Computed values

r2SCAN+rVV10 run on Pmmn TaNi3(001) on I4/mcm CuAl2(110) finished: ideal work of separation = 4.14 J/m^2, shortest nearest-neighbour distance across the interface = 2.34 angstrom, contact potential difference (CPD) = 0.463 eV
r2SCAN+rVV10 run on W(111) [Pm3̄n]/HfS₂(0001) [P3̄m1] junction finished: shortest nearest-neighbour distance across the interface = 2.48 angstrom, interface dipole barrier = -0.976 eV
r2SCAN+rVV10 with HSE06 band edges run on Na(100) [Im3̄m]/RbCaF₃(100) [Pm3̄m] Schottky contact, fit 3 (remark: this method failed a lab check: a barrier's change between two metals on one substrate) finished: Schottky barrier to the conduction band = 1.38 eV, Schottky barrier to the valence band = 7.34 eV
r2SCAN+rVV10 with HSE06 band edges run on FePt(001) [P4/mmm]/ZnGa₂Se₄(100) [I4̄] Schottky contact (remark: this method failed a lab check: a barrier's change between two metals on one substrate) finished: Schottky barrier to the conduction band = 1.52 eV, Schottky barrier to the valence band = 0.913 eV
r2SCAN+rVV10 run on Pt(111) [Fm3̄m]/Si₂CN₄(100) [Aea2] junction (remark: this method failed a lab check: work of separation) finished: ideal work of separation = 1.77 J/m^2
a dielectric-dependent hybrid+SOC run on β-In0.5Ga1.5O3/β-In0.25Ga1.75O3 on β-In0.5Ga1.5O3(−201) (remark: this method failed a lab check: barrier for holes) finished: Ev(first layer) - Ev(second layer) = 0.119 eV
r2SCAN+rVV10 run on ScPt₃(111) [Pm3̄m]/Al(111) [Fm3̄m] junction finished: ideal work of separation = 4.31 J/m^2, shortest nearest-neighbour distance across the interface = 2.56 angstrom, contact potential difference (CPD) = 0.808 eV
r2SCAN+rVV10 run on Ba₂OTe(001) [P4/nmm]/InSe(0001) [R3m] junction finished: ideal work of separation = 0.308 J/m^2, shortest nearest-neighbour distance across the interface = 3.64 angstrom, interface dipole barrier = -0.475 eV
r2SCAN+rVV10 with HSE06 band edges run on Pm-3m YB6(111) on I41/amd YPO4(110) (remark: this method failed a lab check: a barrier's change between two metals on one substrate) finished: Schottky barrier to the conduction band = 2.41 eV, Schottky barrier to the valence band = 5.46 eV
r2SCAN+rVV10 with HSE06 band edges run on PtSi(011) [Pnma]/K₂HgO₂(110) [I4/mmm] Schottky contact (remark: this method failed a lab check: a barrier's change between two metals on one substrate) finished: Schottky barrier to the conduction band = 0.756 eV, Schottky barrier to the valence band = 2.53 eV
r2SCAN+rVV10 with HSE06 band edges run on P6/mmm YGa2(0001) on P-3m1 HfS2(0001) (remark: this method failed a lab check: a barrier's change between two metals on one substrate) finished: Schottky barrier to the conduction band = 0.229 eV, Schottky barrier to the valence band = 1.62 eV
r2SCAN+rVV10 run on Pt₃Si(101̄) [C2/m]/MgAl₂O₄(110) [Fd3̄m] junction finished: shortest nearest-neighbour distance across the interface = 1.66 angstrom, interface dipole barrier = 0.910 eV
r2SCAN+rVV10 with HSE06 band edges run on La(0001) [P6₃/mmc]/BP(110) [F4̄3m] Schottky contact, fit 3 (remark: this method failed a lab check: a barrier's change between two metals on one substrate) finished: Schottky barrier to the conduction band = 1.28 eV, Schottky barrier to the valence band = 0.666 eV
r2SCAN+rVV10 run on FeAl₃Si₂(001) [Pbcn]/KMnF₃(100) [Pm3̄m] junction (remark: this method failed a lab check: work of separation) finished: ideal work of separation = 1.49 J/m^2
r2SCAN+rVV10 run on R-3m RbLaO2(10-14) on Fd-3m Si(110), fit 4 finished: ideal work of separation = 1.20 J/m^2, shortest nearest-neighbour distance across the interface = 1.70 angstrom, interface dipole barrier = -3.76 eV
r2SCAN+rVV10 with HSE06 band edges run on SiSe₂(010) [Ibam] on top of Sr₃Sn₂O₇(100) [Cmcm], fit 2 finished: Ev(film) - Ev(substrate) = -0.422 eV, Ec(film) - Ec(substrate) = -1.90 eV